Calculated properties

According to PBEsol ΔSCF on HSE06 geometries, a Zr atom (bonded to 7 O at 1.99 to 2.70 Å; 6.2 Å from the defect's centre; 1.3 Å into the orthorhombic Hf0.5Zr0.5O2 from the interface) at interstitial H (charge +1; 2.1 Å into the amorphous SiO2 from the interface) in a stack of layer of (100)-oriented o-Hf0.5Zr0.5O2 with an amorphous SiO2 underlayer (remark: atoms' shifts narrowly missed their lab check; one small model of the interface; the alloy is an ordered stand-in) has a defect-induced shift in the Zr 3d binding energy of the same atom of 0.24 eV, a Zr 3d initial-state shift referenced to the same atom without the defect of 0.23 eV and a contribution of final-state screening to the zirconium 3d XPS shift compared with the same atom without the defect of 0.01 eV.
At the PBEsol ΔSCF on r2SCAN geometries level, Ga_Zr–N_O in m-ZrO2 (charge +2, on the O site with 3 Zr at 2.05 to 2.16 Å, atom: Zr with 6 O at 2.03 to 2.25 Å and 1 N at 2.43 Å, 2.2 Å from the defect) (remark: such values missed their lab check, which had only other elements) shows a binding-energy shift of the Zr 3d photoemission peak from its position in the defect-free material of 0.28 eV.
According to PBEsol ΔSCF on r2SCAN geometries, Y_La–Zr_La in hexagonal La2O3 (P-3m1) (charge +1, on the O site with 4 La at 2.37 to 2.45 Å, atom: Zr with 6 O at 2.11 to 2.21 Å, part of the defect) (remark: such values missed their lab check, which had only other elements) has a Zr 3d core-level shift with respect to Zr_La in the +1 charge state of -0.07 eV.
According to LAK ΔSCF on r2SCAN geometries, a Zr atom (bonded to 8 O at 2.10 to 2.53 Å; bonded to the added O; 2.9 Å into the monoclinic ZrO2(010) from the electrode's outer plane) at interstitial O (2.5 Å into the monoclinic ZrO2(010) from the electrode's outer plane) in a stack of TiN(001)/m-ZrO2(010)/TiN(001) stack with 5.5 extra O atoms per nm² (remark: atoms' shifts narrowly missed their lab check; one small model of the interface; includes a wider rearrangement of the stack; atoms move off their sites; without the defect, a final state screened by an electron from the metal, up to 1 eV under the poorly screened one; a final state screened by an electron from the metal, up to 1 eV under the poorly screened one) has a defect-induced shift in the Zr 3d binding energy of the same atom of -0.05 eV.